DFT results

When intermetallic Al6Re [Cmcm, orthorhombic] (0.2 at.% Al-rich) is calculated with r²SCAN + dilute-defect thermodynamics (remark: this method missed its lab check on diffusion in compounds; a lower path may exist; may depend on the cell's size), the Q_eff for c-axis diffusion via divacancies at 300 °C, E_f + E_m is 3.93 eV.